DFT results

According to r2SCAN, MnCoAs2 (space group Pnnm) has a spin wave stiffness D of 661 meV Å² and an exchange stiffness constant A_ex of 18 pJ/m.

At the r2SCAN level, Ba2ScIrO6 (space group Fm-3m) shows a spin wave stiffness D of 329 meV Å² and an exchange stiffness constant A_ex of 2.0 pJ/m.